compound, symmetry, system, functional, remark, ionization potential [eV]
MgHgS2, Cm, "(010) surface, 9.4 Å film", WC, doubtful: the cell's symmetry or starting geometry may have kept it from a lower structure, 5.6